Compound; System; Method; Remark; Thermodynamic transition level ε(+2/0) relative to the 4H-SiC valence band maximum [eV]; +2/0 transition level below the CBM of 4H-SiC [eV]; Trap energy E_T − E_V for the +2/0 transition, with respect to the a-SiO₂ valence band [eV]; CTL (+2/0) depth below the a-SiO₂ CBM [eV]
near-interface O vacancy in polar-face SiO₂/4H-SiC interface model 3; 3.8 Å into the a-SiO₂ from interface 1, (0001) Si face of 4H-SiC in contact with SiO₂, bonded to 2 Si; HSE; "one site in one model; includes a wider rearrangement of the stack; its rebonding leaves an atom further out short of a bond; not converged with the cell's size; this method missed its lab check"; 1.20; 1.94; 3.83; 3.65